First-principles data

At the HSE06 level, C on O's site with added H near the interface of amorphous SiO2 on amorphous InGaZnO4 (model 2) (1.7 Å into the amorphous SiO2 from interface 1) (remark: one site in one model; the passivant doesn't stay bonded at the defect; includes a wider rearrangement of the stack; an unsure charge correction; not checked against measurements) shows a binding energy of H relative to interstitial H at 5.0 Å into the amorphous SiO2, positive for bound, EF at the a-InGaZnO4 VBM of 1.40 eV.
According to B2GP-PLYP-D3(BJ)//ωB97X-D3(BJ), dissociative electron ionisation of an isolated ZrHCl3 molecule into ZrCl3⁺, atomic hydrogen and 2 outgoing electrons (remark: not checked against measurements) has a reaction threshold energy from thermochemistry at 0 K of 10.68 eV.